At the r²SCAN level, a vacancy of Mo next to interstitial H in 2H-MoS2 (P63/mmc) (2H polytype, at the measured lattice, charge -3) (remark: such values missed their lab check, which had only other elements; an unsure alignment) shows an initial-state ΔE_B(S 2p) w.r.t. perfect crystal (avg. of 2 atoms at r = 4.0 Å from defect center, lower-valued of 2 site types at this r) of -2.16 eV, an initial-state S 2p core-level binding energy shift relative to the pristine crystal, averaged over 2 atoms at 4.0 Å from the defect center (higher value of 2 inequivalent site types at that distance) of -0.41 eV and an initial-state Mo 3d BE shift vs. the perfect crystal (avg. of 2 atoms, 4.6 Å from defect center) of -1.21 eV.